crystal & symmetry & system & functional & result & experiment \\
\hline
high-pressure clinoenstatite (MgSiO3) & - & +1.8% shear strain between [001] and [010] & HSE06 & calculated band gap 6.66 eV & unstrained MgSiO3 (enstatite, Pbca): band gap = 8.8 eV (300 K, normal-incidence specular reflectance) \\
C4H24Cl2N8NiO8S4 & P-1 & - & rVV10 & volume 9.8 Å³/atom & - \\
Pd9AgBi2 & P4/mmm & - & r2SCAN & density of states within about 0.4 eV of the Fermi level 0.604 states/eV per atom & - \\
MgIrSn2 & Cmcm & +1.5% uniaxial strain along [001] & PET-OMat-S (machine-learned potential) & energy relative to the unstrained cell 1.473 meV/atom; uniaxial stress, positive in tension 1.515 GPa & - \\
SrZn4Ge3 & P4/mmm & - & MS-PBEl & volume 19.4 Å³/atom & - \\
SnZnSe2 & P6_3mc & - & vdW-DF-cx & hole mass (harmonic mean over directions) 0.381 m_e & - \\
TiCo6Al6 & Immm & +2% biaxial strain in the (001) plane, other dimensions held & PBEsol & net magnetic moment 0.26 μB/atom & - \\
Hf2TaFe4Ge4 & Immm & - & PBEsol & formation energy -0.41 eV/atom & - \\
CsTlCu2Br4 & I222 & on the lattice of CsTlCu2Cl4 & r2SCAN & hole mass (harmonic mean over directions) 2.202 m_e & - \\
AgBGeS4 & I-4 & - & vdW-DF2 & volume 22.0 Å³/atom & - \\
MgCdGe & F-43m & - & PBEsol & longitudinal speed of sound in a polycrystal 3.967 km/s; transverse speed of sound in a polycrystal 2.044 km/s; elastic Debye temperature 244.2 K & - \\
cubic perovskite ScRh3B & - & - & v2-sregTM & density of states within about 0.2 eV of the Fermi level 0.642 states/eV per atom & - \\
HgIrF6 & R-3 & - & PBEsol & density of states within about 0.2 eV of the Fermi level 0.758 states/eV per atom; spin polarisation near the Fermi level -96.66 %; shear modulus (Hill average) 8.17 GPa; Young's modulus (Hill average) 22.28 GPa; elastic constant C11 34.02 GPa; elastic constant C12 18.14 GPa & - \\
HfZr3STe7 & P3m1 & at 1.5 GPa & r2SCAN+D3(BJ) & lattice constant a 3.896 Å; lattice constant c 25.86 Å; density 6.728 g/cm³; mean distance to the nearest neighbour 2.825 Å; shortest distance from S to its first shell of neighbours 2.568 Å; longest distance from S to its first shell of neighbours 2.568 Å & - \\
Pb2SBr2 & R-3m & - & DD-RSH-CAM & calculated smallest direct gap 2.326 eV & - \\
Ni2PbGa2 & P6_3/mmc & - & r2SCAN+rVV10 & density of states within about 0.2 eV of the Fermi level 0.379 states/eV per atom & - \\